Computed values

Formula & System & Method & Remark & ω(O-H), harmonic stretch [cm⁻¹] & d_O-H [Å] & Bader charge of the hydrogen atom [e] \\
\hline
a-In-Sb-O (In:Sb = 5:1) containing an H_i defect & charge -1, H bonded to an O whose In neighbours lie at 2.09, 2.09, 2.53 Å, next O at 1.43 Å from the H & DFT-r2SCAN & a learned potential made the glass; this method's wavenumbers just missed their lab check & 2368 & 1.034 & 0.62 \\
interstitial H in amorphous In2O3 (in cells of 150 atoms) & charge +1, H bonded to an O whose In neighbours lie at 2.26, 2.26, 2.43 Å, next O at 1.89 Å from the H & DFT-r2SCAN & a learned potential made the glass; this method's wavenumbers just missed their lab check & 3305 & 0.988 & 0.61 \\
a-In-Si-O (In:Si = 14:1) containing an H_i defect & charge +1, H bonded to an O whose In neighbours lie at 2.22, 2.28, 2.44 Å, next O at 1.82 Å from the H & DFT-r2SCAN & a learned potential made the glass; this method's wavenumbers just missed their lab check & 3306 & 0.986 & 0.61 \\
interstitial H in amorphous In-Nb oxide (In:Nb = 5:1) & charge -1, as a hydroxyl whose O is bonded to Nb at 2.09 Å, In at 2.23 Å, with the next O 1.94 Å from H & DFT-r2SCAN & a learned potential made the glass; this method's wavenumbers just missed their lab check & 3546 & 0.975 & 0.60 \\
a-In-Hf-O (In:Hf = 5:1) containing an H_i defect & charge -1, H bonded to an O whose In neighbours lie at 2.23, 2.23, 2.45 Å, next O at 1.77 Å from the H & DFT-r2SCAN & a learned potential made the glass; this method's wavenumbers just missed their lab check & 3409 & 0.981 & 0.59 \\
a-In-Ta-O (In:Ta = 5:1) containing an H_i defect & charge +1, H bonded to an O whose In neighbours lie at 2.25, 2.25, 2.43 Å, next O at 1.93 Å from the H & DFT-r2SCAN & a learned potential made the glass; this method's wavenumbers just missed their lab check & 3495 & 0.978 & 0.59 \\
a-In-Ge-O (In:Ge = 5:1) containing an H_i defect & charge +1, H bonded to an O whose In neighbours lie at 2.13, 2.19, 2.29 Å, next O at 1.66 Å from the H & DFT-r2SCAN & a learned potential made the glass; this method's wavenumbers just missed their lab check & 3150 & 0.993 & 0.61 \\
interstitial H in amorphous In-Sn oxide (In:Sn = 1:1) & charge +1, as a hydroxyl whose O is bonded to Sn at 2.08 Å, Sn at 2.29 Å, In at 2.40 Å, with the next O 1.47 Å from H & DFT-r2SCAN & a learned potential made the glass; this method's wavenumbers just missed their lab check & 2707 & 1.013 & 0.64 \\
a-In-Sn-O (In:Sn = 5:1) containing an H_i defect & -1 charge state, Sn–OH–In hydroxyl, d(Sn–O) = 2.07 Å, d(In–O) = 2.32 Å, d(H···O) = 1.77 Å to the next O & DFT-r2SCAN & a learned potential made the glass; this method's wavenumbers just missed their lab check & 3218 & 0.991 & 0.62 \\
H_i defect in amorphous In-Ga-Mg oxide, cation ratio In:Ga:Mg = 1:1:1 & defect charge -1, OH group bound through O to two Mg (2.07, 2.62 Å) and one In (2.11 Å), next-nearest O at 1.8 Å from H & DFT-r2SCAN & a learned potential made the glass; this method's wavenumbers just missed their lab check & 3235 & 0.988 & 0.60 \\
interstitial H in amorphous In-Sn-Zn oxide (In:Sn:Zn = 4:1:1) & charge -1, as a hydroxyl whose O is bonded to In at 2.25 Å, In at 2.32 Å, In at 2.34 Å, with the next O 2.7 Å from H & DFT-r2SCAN & a learned potential made the glass; this method's wavenumbers just missed their lab check & 3754 & 0.965 & 0.56 \\